{"compound": "Ge2NbNiSi2", "space_group": "C2", "method": "DFT (PBEsol)", "min. Ge–1NN distance [Å]": 2.546, "distance from germanium to the furthest atom in its first coordination sphere [Å]": 2.849}